r²SCAN predicts that Ge5HfN8 [R-3m] has a volume per atom of 11 A^3/atom.
HSE gives HfSH2 [R3m] a volume per atom of 11 A^3/atom.
HISS gives AuLu2Hf [P4/mmm] a volume per atom of 24 A^3/atom.
r²SCAN-L predicts that BiAg3 [Pmmn] has a volume per atom of 21 A^3/atom.
r²SCAN+D3(BJ) predicts that VTa3C2Si2 [Pm] has a volume per atom of 13 A^3/atom.
rVV10 gives MoHfS3Te [P3m1] ((0001) biaxial strain, ε = -0.8%) a volume per atom of 22 A^3/atom.
r²SCAN+rVV10 gives GaZrHf [P63/mmc] a volume per atom of 19 A^3/atom.
mBEEF gives ZrRb2ClBr5 [I4mm] a volume per atom of 35 A^3/atom.
LDA gives Na4OCl2 [I4/mmm] a volume per atom of 19 A^3/atom.
r²SCAN gives IrRuSc2 [P4/mmm] a volume per atom of 16 A^3/atom.
PET-MAD-S 1.6 (machine-learned potential) gives Ga2PSb [R3m] (-1.2% uniaxial strain parallel to [0001]) a volume per atom of 24 A^3/atom.
GGA-PBEsol predicts that Ac2CdO4 [I4/mmm] has a volume per atom of 16 A^3/atom.
vdW-DF2 gives Ga2ZnZr [P4/mmm] a volume per atom of 19 A^3/atom.
GGA-PBEsol predicts that SnSi2Ge3 [P3m1] ((0001) biaxial strain, ε = -1%) has a volume per atom of 23 A^3/atom.
BEEF-vdW predicts that VTi2B2 [P4/mbm] has a volume per atom of 11 A^3/atom.
BEEF-vdW gives HfZrTiTe3S3 [P1] a volume per atom of 28 A^3/atom.